DFT results

| Crystal | Space group | Method | Result |
|---|---|---|---|
| ErRhB4 | Pbam | r²SCAN | average Bader volume of Er 12.8 Å3; average Bader volume of Rh 14.1 Å3; average Bader volume of B 8.3 Å3 |
| Al$_3$CoMg$_3$Si$_2$ | No. 189 | r²SCAN | ε′(633 nm) 11; imaginary relative permittivity (2nk) at 633 nm 30 |
| W$_2$UK$_2$O$_{10}$ | No. 62 | r²SCAN | ρ 6.08 g cm⁻³ |
| PuCd$_3$Tl$_2$F$_{12}$ | No. 166 | r2SCAN+U | average Bader charge of Tl 0.89 e; average Bader charge of Cd 1.51 e; average Bader charge of Pu 2.75 e; average Bader charge of F -0.75 e |
| La4PdGa | C2/c | r²SCAN | interband part of Im ε(ω) at a photon energy of 0.5 eV 89; interband part of Im ε(ω) at a photon energy of 0.75 eV 65; interband part of Im ε(ω) at a photon energy of 1 eV 49; interband part of Im ε(ω) at a photon energy of 1.25 eV 38; interband part of Im ε(ω) at a photon energy of 1.5 eV 32; interband part of Im ε(ω) at a photon energy of 2 eV 22 |
| tetragonal CoLa$_2$O$_4$ | No. 139 | r2SCAN+U shifted to the HSE06 gap | static refractive index n(0) 2.18; high-frequency dielectric constant 4.76; real part of the complex refractive index at 589 nm 2.25; long-wavelength refractive-index anisotropy 0.059; birefringence at 589 nm 0.055; threshold energy for direct absorption of 1 per micrometer 3.42 eV |
| Bi$_3$Pd$_{12}$Sb | No. 123 | r²SCAN | volume-normalized absorption cross section of a small nanosphere in water (400–700 nm) 13 μm²/μm³; volume-normalized absorption cross section of a small nanosphere in water (700–1350 nm) 4.1 μm²/μm³ |
| Sn$_3$Sb$_2$Se | No. 14 | r2SCAN+rVV10 | average Bader charge of Sn 0.54 e; average Bader charge of Sb -0.38 e; average Bader charge of Se -0.87 e |